Computed values

formula  space group  case  method  remark  isotropic part of the ²⁹Si hyperfine tensor [MHz]  silicon-29 dipolar hyperfine coupling constant (A∥ − A_iso)/2 [MHz]
diamond cubic Si  -  complex formed by substitutional zinc and substitutional gallium, charge 0, spin 1/2, about Cs symmetry, nucleus: Si with 1 Zn at 2.32 Å and 3 Si at 2.33 to 2.36 Å, 4.06 Å from the atom with the most spin  hybrid DFT (HSE06)  probably depends on the cell's size; rough, as it's sensitive to the k-mesh; the isotropic part lacks core polarization  14.2  -1.42
β-Si3N4  P6_3/m  silicon–nitrogen divacancy, charge +1, spin 1, on the N site with 3 Si at a mean 1.73 Å, about C1 symmetry, nucleus: Si with 4 N at 1.69 to 1.74 Å, 1.69 Å from the atom with the most spin  PBEsol on HSE06 geometries  the isotropic part lacks core polarization  9.53  -1.12
4H-SiC  -  complex formed by an oxygen interstitial and fluorine substituting for carbon, 4H polytype, charge 0, spin 1/2, on the quasi-cubic site of C, about Cs symmetry, nucleus: Si with 1 F at 1.77 Å and 3 C at 1.84 to 1.85 Å, with the most spin, mean of 2 alike  hybrid DFT (HSE06)  probably depends on the cell's size; the isotropic part lacks core polarization  -51.8  -19.4